We ran MACE-MPA-0 (machine-learned potential) on ZnBi<sub>2</sub>TiO<sub>6</sub> (R3, no. 146) and found that its volume is 13.4 Å^3/atom.
When AgAl<sub>2</sub>Au (Cmmm, no. 65) is calculated with PET-OMat-S (machine-learned potential) (remark: without LO-TO splitting), the maximum zone-center phonon frequency (no LO-TO splitting) is 280 1/cm.
We ran LDA on ReS2Se2V (P-6m2) (remark: doubtful: it includes the strain energy of another functional's geometry) and found that its ΔH<sub>f</sub> is -0.64 eV per atom.
When RuPt<sub>2</sub>Ni (P4/mmm, no. 123) (-1.2% axial strain in the [110] direction) is calculated with PBEsol, the volume is 13.4 Å^3/atom.